Simulation summary

monoclinic InGa3P2Sb2 (Pm), -3% [100] uniaxial strain by SevenNet-l3i5 (machine-learned potential) → volume 26.0 Å³ per atom